- Ga-substituted polar orthorhombic ZrO$_2$ with Ga on 6.25% of cation sites and 1.56% of the O sites vacant to compensate it, stress-free, one quasi-random Zr30Ga2O63 cell, single domain, axis 1 the long one and 3 along the polarization as counted from fluorite: HSE06 (remark: not checked against measurements) piezoelectric constant d33 -0.6 pm/V, piezoelectric constant d31 -4.2 pm/V, piezoelectric constant d32 -3.5 pm/V, piezoelectric constant d15 -5.5 pm/V, piezoelectric constant d24 12.4 pm/V, piezoelectric constant d33,f of a clamped film (along c) -2.76 pm/V
- B- and P-doped silica glass with B:P:Si = 3:2:14 (simulated as Si$_{28}$B$_6$P$_4$O$_{75}$), reaction P-O + NH3 → P-NH2 + H-O of one molecule with one P-O bond, at one 1.56 Å bond picked as typical, with the attacked P bonded to 4 O, and the leaving O to 1 P and 1 Si at an angle of 151° to the bond: r²SCAN+rVV10 (remark: the glass is a bond-switching model) calculated gap of the cell at Γ (before the molecule comes) 5.78 eV, calculated gap of the cell at Γ (with the molecule beside it, before it reacts) 4.26 eV, calculated gap of the cell at Γ (in the product) 5.58 eV